{"compound": "Ti2AlC", "space_group": "P63/mmc", "system": "P trapped at a vacancy of Al, P next to 6 Ti and 6 Al, including the vacancy's formation, P taken from P2 gas, removed Al referred to the pure element", "method": "r²SCAN+rVV10 on rescaled r²SCAN geometries", "remark": "not checked against measurements", "E_sol (no ZPE) [eV]": -1.93, "impurity solution energy after r2SCAN zero-point correction [eV]": -1.93}
{"compound": "ZrSi2", "space_group": "Cmcm", "system": "S trapped at a vacancy of Si, the lowest of the inequivalent Si sites, S next to 8 Si and 4 Zr, including the vacancy's formation, S taken from S2 gas, removed Si referred to the pure element", "method": "PBEsol on rescaled r²SCAN geometries", "remark": "not checked against measurements", "E_sol (no ZPE) [eV]": -0.27, "impurity solution energy after r2SCAN zero-point correction [eV]": -0.25}
{"compound": "Nb", "space_group": "No. 229", "system": "F–vacancy complex, F neighboring 5 Nb, incl. vacancy formation, μ_F from F₂(g)", "method": "r²SCAN+rVV10 on rescaled r²SCAN geometries", "remark": "not checked against measurements", "E_sol (no ZPE) [eV]": -1.12, "impurity solution energy after r2SCAN zero-point correction [eV]": -1.11}
{"compound": "Ru₂Al₃", "space_group": "No. 139", "system": "hafnium-on-aluminum substitution, lowest-energy inequivalent site", "method": "r2SCAN meta-GGA", "remark": "not checked against measurements", "defect formation energy of dissolved Hf, chemical potentials fixed by bulk Hf and bulk Al [eV]": -0.34}
{"compound": "NiAl", "space_group": "Pm-3m", "system": "Be on Al's site", "method": "r2SCAN meta-GGA", "remark": "not checked against measurements", "defect formation energy of dissolved Be, chemical potentials fixed by bulk Be and bulk Al [eV]": 0.83}
{"compound": "ZrB2", "space_group": "P6/mmm", "system": "interstitial Sb", "method": "optB86b-vdW on r²SCAN geometries", "remark": "not checked against measurements; may not be converged with the cell's size; it pushes an atom of B off its site", "E_sol(Sb) vs. bulk Sb [eV]": 12.50}
{"compound": "IrAl", "space_group": "No. 221", "system": "zinc-on-iridium substitution", "method": "r2SCAN meta-GGA", "remark": "not checked against measurements; the ideal crystal is unstable in this method", "defect formation energy of dissolved Zn, chemical potentials fixed by bulk Zn and bulk Ir [eV]": 2.01}
{"compound": "AuAl2", "space_group": "Fm-3m", "system": "La on Au's site, rich limits set by the pure elements or spontaneous vacancies, ignoring other compounds", "method": "optB86b-vdW on r²SCAN geometries", "remark": "not checked against measurements", "heat of solution of bulk lanthanum at the Au-rich limit [eV]": 3.56, "heat of solution of bulk lanthanum at the Al-rich limit [eV]": 2.24}
{"compound": "WN", "space_group": "No. 221", "system": "germanium-on-nitrogen substitution", "method": "optB86b-vdW on r²SCAN geometries", "remark": "not checked against measurements", "E_sol(Ge) vs. bulk Ge and N₂ [eV]": 4.94}
{"compound": "Ta₂C", "space_group": "No. 164", "system": "yttrium-on-tantalum substitution", "method": "optB86b-vdW on r²SCAN geometries", "remark": "not checked against measurements", "defect formation energy of dissolved Y, chemical potentials fixed by bulk Y and bulk Ta [eV]": 1.92}
{"compound": "V2N", "space_group": "P-31m", "system": "Ir on V's site, rich limits set by the pure elements or spontaneous vacancies, ignoring other compounds", "method": "RPBE on r²SCAN geometries", "remark": "not checked against measurements", "heat of solution of bulk iridium at the V-rich limit [eV]": 2.60, "heat of solution of bulk iridium at the N-rich limit [eV]": 1.32}
{"compound": "amorphous SiOₓ with x = 1.5 (modelled as Si44O66)", "system": "one Ar atom, at one cell's lowest site, centred 3.08 Å from the nearest atom of the undisturbed glass, closest contact Ar to O 3.14 Å", "method": "rev-vdW-DF2 on r²SCAN+rVV10 geometries", "remark": "not checked against measurements; the glass is a bond-switching model", "solution energy (relative to the free gas, negative if bound) [eV]": -0.19}